DFT results

At the HSE12s+SOC level, Ga5PAs3Sb (Imm2) shows a theoretical band gap Eg of 0.99 eV. At the PBEsol level, Hf2N2Se (P6_3/mmc) shows an average electron effective mass of 0.42 m₀. According to r2SCAN+rVV10, Ge2SeTe (Pmn2_1) ((010) biaxial strain, ε∥ = +2.4%, ε⊥ = 0) has a hole effective mass mh* harmonically averaged over directions of 0.333 m₀, an E(ε) − E(0) of 7.247 meV/atom and a mean in-plane stress (negative in compression) of 1.869 GPa. According to PBEsol, Ru3Mo3Ni2 (P4mm) has a mean atomic volume of 13.4 Å³ per atom. At the rVV10 level, V2SSe3 (Pmm2) (cell parameters taken from Mo2SSe3) shows a density of states within about 0.4 eV of the Fermi energy of 0.399 states/eV per atom, a spin polarisation near the Fermi level of -23.10 % and a largest local spin magnetic moment μ_spin of 0.927 Bohr magnetons. At the r2SCAN level, In7Te (Fm-3m) (-1.6% [111] uniaxial strain) (remark: doubtful: the k-mesh, or the interpolation on it, may be too coarse) shows a density of states within about 0.2 eV of the Fermi energy of 0.353 states/eV per atom, an E(ε) − E(0) of 1.179 meV/atom and a uniaxial stress σ (positive in tension) of -0.862 GPa. At the PBEsol+DMFT level, Fe3Ir4Si (I4/mmm) (remark: not the ground state) shows a theoretical band gap Eg of 0.00 eV. According to rev-vdW-DF2, ZrMoSnS6 (Cm) has a mean atomic volume of 21.0 Å³ per atom. At the PBEsol+SOC level, IrCuC4 (Cmmm) (cell parameters taken from IrCuO4) shows a density of states within about 0.2 eV of the Fermi energy of 0.398 states/eV per atom. At the r2SCAN+rVV10 level, MnRuBr6 (C2/m) (cell parameters taken from CuRuBr6) shows a theoretical band gap Eg of 0.00 eV. At the EAM (force field) level, Mg2PdAl (P4/mmm) (-2.4% [100] uniaxial strain) shows an E(ε) − E(0) of 0.159 meV/atom and a uniaxial stress σ (positive in tension) of -0.116 GPa. At the HSE06 level, Pd7Sn3 (C2/m) (under biaxial strain of +3% in the (001) plane) shows a density of states within about 0.2 eV of the Fermi energy of 0.311 states/eV per atom, an E(ε) − E(0) of 15.57 meV/atom and a mean in-plane stress (negative in compression) of 4.697 GPa. According to mTASK, BaBiSbO6 (P312) (remark: doubtful) has a hole effective mass mh* harmonically averaged over directions of 2.923 m₀. According to PET-OMat-S (machine-learned potential), W2Mo2CrN5 (P3m1) (P3m1 ordered phase, 9% dissimilar pairs) has a mean atomic volume of 10.0 Å³ per atom. At the r2SCAN level, Lu4AsP3 (Pm-3m) shows a minimum optical phonon frequency ω_min at the Γ point (imaginary modes negative) of 83.15 cm⁻¹. In experiments on NpNi2 (Fd-3m), the saturation moment per atom is 0.4 μB. At the PBEsol+SOC level, NpNi2 (R-3m) shows a net magnetization of 0.00 μ_B/atom.